titanium gallium tin nitride Ti4GaSnN2 in P-6m2 by DFT (PBEsol) (remark: without LO-TO splitting) => top zone-centre optical mode 592 cm⁻¹
Zn3NCl2I in Pm by vdW-DF3-opt2 => enthalpy of formation -0.7 eV atom⁻¹
AsB3O6 in C2 by DFT-LDA => calculated bandgap 4.6 eV
Li2CaO2 in P-3m1 by r2SCAN meta-GGA => volume 10 Å³/atom
aluminum carbide Al2C in P6_3/mmc by HISS => volume 13 Å³/atom
Y2Au3Zn in R-3m by r2SCAN meta-GGA => ρ0λ along c 10.85 10⁻¹⁶ Ω m²
zinc chromium fluoride ZnCrF6 in R-3, uniaxially strained by +1.2% along [0001] by HISS (remark: without LO-TO splitting) => top zone-centre optical mode 692 cm⁻¹
MgTi5 in P-6m2 by HSE06 hybrid DFT => electronic DOS in a window of about ±0.2 eV centered on the Fermi energy 0.514 states/eV per atom
indium gallium aluminum nitride InGaAl2N4 in R-3m, at p = 20 GPa by DFT (PBEsol) => calculated bandgap 2.6 eV
strontium iron cobalt silicide SrFeCoSi2 in I-4m2, biaxial ε∥ = +2.25%, (001) plane by r2SCAN meta-GGA => frequency of the lowest Γ-point optical mode (negative values denote imaginary frequencies) 145.1 cm⁻¹
calcium palladium platinum nitride Ca2PdPtN2 in Pmmm by revTPSS => enthalpy of formation -0.6 eV atom⁻¹
Si6Ge5C in P31m by HSE06 hybrid DFT => crystal density 3.966 g/cm^3, ⟨dNN⟩ 2.185 angstrom, length of lattice vector a 6.509 angstrom, cell length c 6.204 angstrom, mean interatomic distance between carbon and its 4 nearest neighbouring atoms 1.945 angstrom, mean interatomic distance between germanium and its 4 nearest neighbouring atoms 2.398 angstrom
niobium diphosphide (NbP2) in C2/m, biaxial ε∥ = -1%, (001) plane by HSEsol => volume 15 Å³/atom
francium sodium bromide Fr2Na3Br5 in C2/m by r²SCAN+D3(BJ)-ATM => mean high-frequency relative permittivity 2.652, n_avg (long-wavelength limit, mean over directions) 1.628
CdZn3Se2Te2 in P3m1 by r2SCAN meta-GGA => volume 27 Å³/atom
calcium yttrium tin nitride CaY2SnN in P4/mmm by DFT (PBEsol) => volume 22 Å³/atom
gold silver tin antimonide Au2Ag2SnSb in I4mm by HSE06 hybrid DFT => frequency of the lowest Γ-point optical mode (negative values denote imaginary frequencies) 37.65 cm⁻¹
YZnGa in P63mc, at 12 GPa by DFT-LDA => electronic DOS in a window of about ±0.2 eV centered on the Fermi energy 0.145 states/eV per atom
Zr3Rh6Fe2Co in C2/m by DFT-LDA (remark: not the ground state) => electronic DOS in a window of about ±0.4 eV centered on the Fermi energy 1.168 states/eV per atom, degree of spin polarisation around EF -16.58 %, maximum atom-resolved spin moment 2.203 Bohr magnetons
cesium arsenide CsAs in Cmcm by HSE06 hybrid DFT (remark: doubtful) => mean Fermi velocity ⟨vF⟩ 5.313 10⁵ m/s
In2PbICl5 in P1 by DFT (PBEsol) => bulk modulus K 10 GPa
Ni3C in R-3c, -1% biaxial strain in the (10-10) plane by HSEsol => volume 9 Å³/atom
magnesium zinc oxide Mg3ZnO4 in Pmmm, biaxial ε∥ = +1.2%, (001) plane by r2SCAN meta-GGA => calculated bandgap 3.7 eV
Cd3Mn3S2Se4 in P-3m1 by r2SCAN meta-GGA (remark: not the ground state) => C13 52.24 GPa, C33 125.7 GPa, C44 36.57 GPa, maximum atom-resolved spin moment 4.632 Bohr magnetons, Poisson's ratio (Voigt–Reuss–Hill average) 0.294, isotropic aggregate VP 4.601 km/s